First-principles data

With r²SCAN, we obtain for hunchunite (Au₂Pb) a lowest zone-center optical phonon frequency (negative if imaginary) of -25.26 cm^-1. Calculations on AuGaTe₂ in I-42d, no. 122 with GGA-PBEsol yield a lowest zone-center optical phonon frequency (negative if imaginary) of 25.17 cm^-1. With rev-vdW-DF2, we obtain for Al₂Mg₂S₃Te₂ in P-3m1, no. 164 a lowest zone-center optical phonon frequency (negative if imaginary) of 31.90 cm^-1. With MACE-MPA-0 (machine-learned potential), we obtain for Al₆TiW in C2/m, no. 12 a lowest zone-center optical phonon frequency (negative if imaginary) of 145.1 cm^-1. With PET-OMat-S (machine-learned potential), we obtain for Hf3Al in Pm-3n a lowest zone-center optical phonon frequency (negative if imaginary) of 77.06 cm^-1. With r²SCAN, we obtain for GeSnSr₂Zn₂ in P-6m2, no. 187 a lowest zone-center optical phonon frequency (negative if imaginary) of 65.84 cm^-1. With GGA-PBEsol, we obtain for Ge₃N₈Si₃ in R3, no. 146 ((0001) plane strained biaxially by +0.75%) a lowest zone-center optical phonon frequency (negative if imaginary) of 172.0 cm^-1, a ⟨ε∞⟩ of 5.224, a zero-frequency electronic refractive index (directional average) of 2.286 and a linear birefringence (e-ray index minus o-ray index) of -0.002. Calculations on AgCo₃Ir in R3m, no. 160 with SevenNet-l3i5 (machine-learned potential) yield a lowest zone-center optical phonon frequency (negative if imaginary) of 47.38 cm^-1. With GGA-PBEsol, we obtain for Ca₃PbSe₄ in P4/mmm, no. 123 a lowest zone-center optical phonon frequency (negative if imaginary) of 39.85 cm^-1. Calculations on AsCsSb₂Zn₄ in P4/mmm, no. 123 with PET-OMat-S (machine-learned potential) yield a lowest zone-center optical phonon frequency (negative if imaginary) of 20.20 cm^-1. With GGA-PBEsol, we obtain for CaC2 in I4/mmm a lowest zone-center optical phonon frequency (negative if imaginary) of 233.7 cm^-1, a ⟨ε∞⟩ of 4.184, a zero-frequency electronic refractive index (directional average) of 2.046 and a linear birefringence (e-ray index minus o-ray index) of 0.282. In the lab, CaC2 (I4/mmm) shows a refractive index of 1.75 (tetragonal, at 589 nm, 298 K) and a size of the birefringence of 0.05 (at 589 nm). With GGA-PBEsol, we obtain for AsCl₃Hg₃ in Pm, no. 6 a lowest zone-center optical phonon frequency (negative if imaginary) of 11.72 cm^-1. With GGA-PBEsol, we obtain for GaInSb₂ in R-3m, no. 166 a lowest zone-center optical phonon frequency (negative if imaginary) of 68.48 cm^-1. With PET-OMAD-S (machine-learned potential), we obtain for TiTa2GeC4 in R3m a lowest zone-center optical phonon frequency (negative if imaginary) of 63.01 cm^-1. With PET-OMat-S (machine-learned potential), we obtain for Al₂LaNiRu in P4/nmm, no. 129 a lowest zone-center optical phonon frequency (negative if imaginary) of 51.20 cm^-1. Calculations on Nb₂Rh in Fmmm, no. 69 with HISS yield a lowest zone-center optical phonon frequency (negative if imaginary) of 114.6 cm^-1. Calculations on CaO₆Rh₂Sr in C2/m, no. 12 with SevenNet-0 (machine-learned potential) yield a lowest zone-center optical phonon frequency (negative if imaginary) of 56.70 cm^-1. Calculations on NaSbTe₂ in R3m, no. 160 with GGA-PBEsol yield a lowest zone-center optical phonon frequency (negative if imaginary) of 83.67 cm^-1. With CHGNet 0.3.0 (machine-learned potential), we obtain for CuF₆LiV in P312, no. 149 a lowest zone-center optical phonon frequency (negative if imaginary) of 109.4 cm^-1. With DFT-LDA, we obtain for CsK₅Sb₂ in P3m1, no. 156 a lowest zone-center optical phonon frequency (negative if imaginary) of 35.67 cm^-1. With MACE-MPA-0 (machine-learned potential), we obtain for In₃LaPd₂RhY₂ in Amm2, no. 38 a lowest zone-center optical phonon frequency (negative if imaginary) of 68.31 cm^-1. With r²SCAN, we obtain for GeNi₂Si in Fm-3m, no. 225 (at 8 GPa) a lowest zone-center optical phonon frequency (negative if imaginary) of 147.6 cm^-1. With HSE, we obtain for As₂CsMg₄P in P4/mmm, no. 123 a lowest zone-center optical phonon frequency (negative if imaginary) of 37.53 cm^-1. With SevenNet-0 (machine-learned potential), we obtain for CuNi₂Sn in Amm2, no. 38 a lowest zone-center optical phonon frequency (negative if imaginary) of 70.12 cm^-1. Calculations on HgMg₃Se₄ in Pmm2, no. 25 with GGA-PBEsol yield a lowest zone-center optical phonon frequency (negative if imaginary) of 29.19 cm^-1. With r²SCAN, we obtain for B₂MgMn₂ in I4/mmm, no. 139 (remark: doubtful: it relaxed to a cell whose proportions differ from the given one's by over 8%) a lowest zone-center optical phonon frequency (negative if imaginary) of 233.3 cm^-1. With PET-OMat-S (machine-learned potential), we obtain for Mg₆Mo in Fm-3m, no. 225 a lowest zone-center optical phonon frequency (negative if imaginary) of -39.08 cm^-1. With GGA-PBEsol, we obtain for Cu₃PtZn in C2/c, no. 15 a lowest zone-center optical phonon frequency (negative if imaginary) of 53.90 cm^-1. With GGA-PBEsol, we obtain for Al₃NbNi₂ in P4/mmm, no. 123 a lowest zone-center optical phonon frequency (negative if imaginary) of 128.2 cm^-1. Calculations on AgCo₂Pd in P2₁/m, no. 11 with GGA-PBEsol yield a lowest zone-center optical phonon frequency (negative if imaginary) of 63.37 cm^-1. Calculations on Al₄Ba in I4/mmm, no. 139 ((001) plane strained biaxially by +1.5%) with vdW-DF-C09 yield a lowest zone-center optical phonon frequency (negative if imaginary) of 60.13 cm^-1. Calculations on CdMg₃Te₄ in Pmm2, no. 25 with MACE-MPA-0 (machine-learned potential) yield a lowest zone-center optical phonon frequency (negative if imaginary) of 34.33 cm^-1.